Computed values

Task: estimate the r²SCAN result for V3ClF5 (Cmmm).
Answer: volumetric mass density 3.84 g/cc, formation energy with respect to competing phases 24 meV/atom and atomisation energy per atom 4.99 eV atom⁻¹

Q: What does r²SCAN give for Cs<sub>2</sub>CdS<sub>2</sub> (No. 72)?
A: The volumetric mass density is 4.16 g/cc and the atomisation energy per atom is 2.87 eV atom⁻¹.